DFT results

compound, symmetry, theory, remark, energy relative to the P3m1 phase [meV atom⁻¹]
cubic perovskite LaScO3, Pm-3m, r²SCAN+rVV10, doubtful: it includes the strain energy of another functional's geometry, -42.40
zinc tin arsenide (ZnSnAs2), "P-4m2, no. 115", MS2, doubtful: it includes the strain energy of another functional's geometry, -47.82